First-principles data

## ZrPd5Ga (P4/mmm), neutral Pd-on-Ga antisite, 28-atom cell
optPBE-vdW results
density of states within about 0.4 eV of the Fermi energy: 0.466 states/eV per atom

## Nb5Si3 (P63/mcm), Mn substituting for Nb (8-fold site), 1 in 20
r²SCAN results
density of states within about 0.4 eV of the Fermi energy: 0.676 states/eV per atom
spin polarization around the Fermi energy: 2.34 %
net spin magnetisation per cell: 2.156 μ_B
maximum spin magnetic moment on a single atom: 3.027 μ_B

## Ir<sub>2</sub>TaTi<sub>5</sub> (P-4m2)
vdW-DF-cx results
density of states within about 0.4 eV of the Fermi energy: 1.177 states/eV per atom

## Y<sub>4</sub>PoTe<sub>3</sub> (Pm-3m)
r²SCAN+SOC results
density of states within about 0.4 eV of the Fermi energy: 0.563 states/eV per atom